Computed values

transition-state theory on rev-vdW-DF2//r2SCAN+rVV10 run on OH-terminated amorphous HfO2 (6.7 OH nm⁻²), reaction O-H* + Hf(OiPr)4 → O-Hf(OiPr)3* + iPrOH (Hf(OiPr)4 = tetraisopropoxohafnium) at a full inhibitor layer of bis(dimethylamino)dimethylsilane (bound by SiMe2(NMe2)2 + H* → SiC4H12N* + C2H7N; 1.7 per nm²), 1.19 nm² cell, gas at 10 Pa (remark: not checked against measurements; a surface atom is drawn up, over an unknown barrier; crowded by its periodic images; from a constrained structure, not a true saddle; one patch of a glass that a learned potential made; the top may be a constrained point on the way into the layer; with estimated vibrations) finished: log10 of the net turnover frequency in s⁻¹ at 150 °C, neglecting competing reactions = -10.8, log10 of the net turnover frequency in s⁻¹ at 250 °C, neglecting competing reactions = -9.6, log10 of the net turnover frequency in s⁻¹ at 350 °C, neglecting competing reactions = -8.8